Calculated properties

crystal & symmetry & functional & remark & calculated Eg [eV] & experiment \\
\hline
Na5PaS5 & No. 12 & HSE06 & - & 3.13 & - \\
Cu13MnGe3S16 & No. 218 & r²SCAN & - & 0.00 & - \\
C12H19N5O2 & No. 2 & r2SCAN+rVV10 & - & 2.67 & - \\
Ce2UPu3P6 & No. 12 & HSE06 & - & 0.00 & - \\
Pa2Se4Br & No. 46 & HSE06 & - & 1.20 & - \\
niobium pentaiodide (NbI5) & No. 2 & HSE06 & - & 1.30 & NbI5 (phase not stated): band gap = 1.0 eV \\
Pb2CdUO8 & No. 65 & HSE06 & - & 2.50 & - \\
barium yttrium oxide (BaY2O4) & No. 62 & HSE06 & - & 4.84 & - \\
Na3DyBi2Se6 & No. 12 & HSE06 & 4f levels left out & 2.39 & - \\
InUI6 & No. 148 & HSE06 & - & 1.09 & - \\
Ca3In2Si4 & No. 12 & r²SCAN & - & 0.00 & - \\
Ac3CuMn2O9 & No. 164 & HSE06 & - & 0.00 & - \\
Bi2TiO5 & Cmc21 & GW (G0W0 from r2SCAN) & - & 4.27 & - \\
TiMo2Te6 & No. 12 & HSE06 & - & 0.00 & - \\
RuRhP & F-43m & HSE06 & - & 0.00 & - \\
Sr5Zn2Sn & No. 140 & r²SCAN & - & 0.00 & - \\
CaLaFeTiO6 & No. 7 & HSE06 & - & 3.47 & - \\
C15H16F3NO4 & No. 2 & HSE06 & - & 3.43 & - \\
ordered ScAuSn0.5Si0.5 & No. 6 & r²SCAN & - & 0.33 & - \\
LaGaBi2 & No. 191 & HSE06 & - & 0.00 & - \\
C3H7N3O4S & No. 14 & HSE06 & - & 6.31 & - \\
Cs3FeF6 & No. 225 & r2SCAN+U & - & 4.01 & - \\
PmScS3 & No. 62 & HSE06 & 4f levels left out & 2.88 & - \\
Mg2InOsO6 & R3 & r²SCAN & - & 1.31 & - \\
Sr2InGeS5 & No. 36 & r²SCAN & - & 0.00 & - \\
barium aluminum niobate (Ba2AlNbO6) & No. 225 & r²SCAN & - & 3.48 & - \\
LaInWO6 & No. 163 & HSE06 & - & 4.15 & - \\
Cs6ZnF8 & No. 148 & HSE06 & - & 7.07 & - \\
zinc blende ZnS & No. 216 & GW (G0W0 from r2SCAN) & - & 3.74 & band gap = 3.67 eV (zinc-blende, 298 K, direct, optical absorption) \\
zinc rhodium oxide spinel & - & GW (G0W0 from r2SCAN) & - & 2.33 & band gap = 2.2 eV (spinel, approximate value) \\
Mg30ZnNiO32 & No. 123 & HSE06 & - & 5.25 & - \\
Cr3RhTe8 & No. 166 & HSE06 & - & 0.00 & - \\